Within r²SCAN, rhombohedral potassium metaborate [R-3c, No. 167] is found to have a K0 of 38 GPa.